Simulation summary

monoclinic Cu2HgSiTe3S (Cm); AM05 (remark: doubtful: it includes the strain energy of another functional's geometry); excess enthalpy over a mechanical mixture of I-42m Cu2HgSiTe4 and I-42m Cu2HgSiS4: 22.92 meV/atom